Computed values

* Ga2 Ge1 O5 (Pnnm, orthorhombic): r2SCAN meta-GGA V/N 12.4 Å³ per atom
* Cu1 O3 P1 (P42/mnm, tetragonal): MACE-MPA-0 (machine-learned potential) V/N 14.8 Å³ per atom
* Al2 Co1 Mn1 Pt2 Ti2 (C2, monoclinic): PET-OMat-S (machine-learned potential) (remark: not the ground state) V/N 13.9 Å³ per atom
* Mg1 O4 Sr3 (Pm-3m, cubic): DFT (PBEsol) V/N 15.4 Å³ per atom